| Crystal | Space group | System | Functional | Remark | Result |
|---|---|---|---|---|---|
| ordered Cd0.2Hg0.8Se0.2Te0.8 | Imm2, No. 44 | (100)-oriented surface, 9.1 Å thick film | DFT-LDA | - | EA 4.54 eV |
| CrIr4 | - | (110) film, about 8 Å thick ({210} on the underlying cubic axes) | HSE06 hybrid DFT | - | electronic DOS in a window of about ±0.2 eV centered on the Fermi energy 0.650 states/eV per atom; DOS spin polarization near E_F 24.71 %; maximum local spin moment 3.013 μB |
| Hf4CN3 | C2/m | - | r2SCAN meta-GGA | - | cell length a 5.584 Å; cell parameter along the b axis 3.224 Å; unit-cell parameter c 21.10 Å |
| AgGaSe2 (silver gallium selenide) | C2/m, No. 12 | - | GGA-PBEsol | - | electronic DOS in a window of about ±0.4 eV centered on the Fermi energy 0.355 states/eV per atom |
| ordered CoGe0.625Si0.375 | R3, No. 146 | Co-site Pd (site 4 of 4), 1-in-16 replacement | DFT-LDA | - | electronic DOS in a window of about ±0.4 eV centered on the Fermi energy 0.399 states/eV per atom |
| Zr3N4 (zirconium nitride) | R-3m, No. 166 | (11-20)-oriented surface, 5.1 Å thick film | r2SCAN meta-GGA | - | ionisation energy 3.23 eV |
| La-Zn-Bi compound La6ZnBi2 | P-62m, No. 189 | - | GGA-PBEsol | - | electronic DOS in a window of about ±0.4 eV centered on the Fermi energy 1.296 states/eV per atom |
| ordered Ga0.2Al0.8As0.2Sb0.8 | R3m, No. 160 | Sb-site Te (site 3 of 4), 1-in-28 replacement | PET-OMAD-S (machine-learned potential) | - | ΔE_sub -0.51 eV |
| CrAlSe3 (chromium aluminum selenide) | Cmc2_1, No. 36 | 2D slab, layer count 1 | rVV10 | - | heat of formation -0.60 eV atom⁻¹ |
| Pt-Cu-Sn compound Pt9CuSn2 | P4/mmm, No. 123 | Pt-site Au (site 4 of 4), 1-in-18 replacement | r²SCAN-L | doubtful: it includes the strain energy of another functional's geometry | ΔE_sub 0.27 eV |
| Zn3SSe2 | Cc | (010) surface, 11.8 Å film | r2SCAN meta-GGA | - | theoretical band gap 2.41 eV |
| W-Pt-Cu compound WPt4Cu3 | I4/mmm, No. 139 | (100)-oriented surface, 5.8 Å thick film | r2SCAN meta-GGA | - | vacuum work function 5.19 eV |
| CrF5 (chromium fluoride) | Pbcm, No. 57 | Cr-site Ta, 1-in-4 replacement | EV93 | - | net magnetic moment of the simulation cell (spin only) 3.001 μB; maximum local spin moment 0.969 μB |
| ZnCu2GeS2Se2 | Pmn2_1, No. 31 | - | WC | - | heat of formation -0.35 eV atom⁻¹ |
| Mg-In-Sn compound Mg6InSn | P4/mmm, No. 123 | In-site Pb, 1-in-8 replacement | r2SCAN meta-GGA | - | ΔE_sub 0.16 eV |
| HfRhSi (hafnium rhodium silicide) | Pnma, No. 62 | - | vdW-DF-cx | - | atomic volume 15.5 Å^3/atom |